DFT results

aqueous cleavage of the Si-O bond of the silicon oxynitride cluster model Si(NH2)2(OH)-OSiH3 by HF with H3PO4, microsolvated by 3 additional H2O, c(preassociated etchant) = 1 mol/L, associative path; ωB97M-V/C-PCM//B3LYP-D4 (remark: this method missed its lab check; no saddle was found, so a constrained structure stands in for it); Gibbs energy of the first transition state relative to the separated reactants (Si-F forms, 25 °C) 9.5 kJ/mol
aqueous cleavage of the Si-N bond of SiCl(OH)2-NHSiH3 (a cluster model of nitride with leftover Cl) by HF with H3PO4, microsolvated by 3 additional H2O, c(preassociated etchant) = 1 mol/L, associative path; LC-ωPBE-D3(BJ)/SMD//B3LYP-D4 (remark: this method missed its lab check; in ωB97M-V/SMD it lies below a neighboring minimum, so is no barrier from that side); Gibbs energy of the first transition state relative to the separated reactants (Si-O forms and H transfer, 25 °C) 39.2 kJ/mol; Gibbs energy of the second transition state relative to the separated reactants (H transfer, 25 °C) 42.1 kJ/mol